First-principles data

| Formula | Space group | Case | Theory | Result |
|---|---|---|---|---|
| TiP-type HfP | P6₃/mmc | - | PBEsol with spin–orbit coupling | phonon energy below which half of the resistivity at 77 K lies 14 meV |
| Ba₄Bi₂O (barium bismuth oxide) | I4mm | T/K = 300 | r2SCAN+rVV10 | frequency below which heat is carried (50%) 34 cm-1; frequency below which heat is carried (90%) 94 cm-1 |